DFT results

Task: estimate the r2SCAN+U result for Cr2VO5 (I41/amd).
Answer: average self-force constant of Cr 333 N/m, average self-force constant of V 572 N/m and average self-force constant of O 243 N/m